Calculated properties

Cs$_2$KMoF$_6$ (111) (space group Fm$\bar{3}$m, no. 225), top layer half a layer of K, then Cs | r2SCAN+U | local moment on the molybdenum atoms nearest the surface 1.71 μ_B
CrNiSi (space group Pnma, no. 62), dilute B$_{Si}$ | r2SCAN meta-GGA | ΔH$_{sol}$ at saturation 0.92 eV | volume change -8.5 Å³ per solute atom
Ba$_3$SiO$_5$ (space group I4/mcm, no. 140), Al$_{Si}$ | r2SCAN with HSE06 band edges (remark: further charges may be stable) | E$_{ZPL}$ (electron capture, initial charge 0) 4.28 eV | relaxation energy E$_{rel}$ (electron capture, initial charge 0) 0.66 eV | average vibrational quantum for electron capture by a centre of charge 0 42 meV | Huang–Rhys factor S (lower bound, electron capture, q = 0) 15.8 | classical nonradiative multiphonon (NMP) barrier for electron capture in charge state 0 4.98 eV | PL band maximum ħω_max for radiative capture of a CBM electron in charge state 0 3.62 eV
PdPt$_3$S$_8$ (space group R$\bar{3}$m, no. 166) | r2SCAN+rVV10 | theoretical monolayer band gap 1.43 eV | theoretical monolayer direct band gap 1.59 eV | theoretical monolayer band gap with spin-orbit coupling 1.38 eV
Mg$_2$RhZn (001) (space group Cmcm, no. 63), top layer Mg$_2$Rh, then Zn and, on the other side, top layer Zn, then Mg$_2$Rh | r2SCAN meta-GGA | avg. surface energy γ$_s$ 1.20 J m⁻² | mean tensile surface stress averaged over in-plane directions 1.0 N/m
La$_2$Pd$_4$InGa (10$\bar{1}$0) (space group P$\bar{3}$m1, no. 164), top layer half a layer of InGa, then LaPd$_2$ | r2SCAN meta-GGA | In surface-atom displacement along the outward normal, referenced to the slab center -0.02 Å | Ga surface-atom displacement along the outward normal, referenced to the slab center -0.42 Å
Ag$_2$Cu$_2$TeO$_6$ (110) (space group C2/m, no. 12), top layer Cu, then 2 O | r2SCAN meta-GGA | local moment on the copper atoms nearest the surface 0.56 μ_B
2H-MoTe2 (space group P63/mmc), Te vacancy | HSE06 hybrid DFT | emission FWHM at 300 K for hole capture in charge state -1 0.17 eV
LiSr4Si4N8F (space group P4nc), (110) surface, ending in half a plane of N over Si, from the bulk band edges | HSE06 hybrid DFT | ionization potential 4.63 eV
ZnSc$_2$Se$_4$ spinel (110), top layer half a layer of ScSe$_2$, then ZnScSe$_2$ | r2SCAN meta-GGA | Sc surface-atom displacement along the outward normal, referenced to the slab center -0.36 Å
RuAl$_2$ (111) (space group Fddd, no. 70), top layer Al, then Al and Ru, from the bulk band edges | r2SCAN meta-GGA | ionization potential 3.78 eV
ZrFe$_{0.5}$Co$_{0.5}$Si (space group Pnma, no. 62), random solid solution | r2SCAN meta-GGA | mixing energy per atom (ΔE$_{mix}$) 30.1 meV atom⁻¹ | Ω (regular solution model) 0.361 eV per shared site | net spin magnetization 0.47 μ_B/atom | ρ 6.48 g/cm3 | excess volume relative to Vegard's law -0.1 %